Within HISS, an H atom in an interstitial position near the boundary between monoclinic HfO$_{2}$(001) and amorphous SiO$_{2}$ (on the a-SiO$_{2}$ side, 0.2 Å from interface 2, bonds: 1 O at charge +2, 1 Hf and 1 Si at charge -1) (remark: one site in one model; shallow levels aren't counted) is found to have a stable charge state with the Fermi level at the VBM of monoclinic HfO$_{2}$ of 2 e and a stable charge with the Fermi level at the CBM of monoclinic HfO$_{2}$ of -1 e.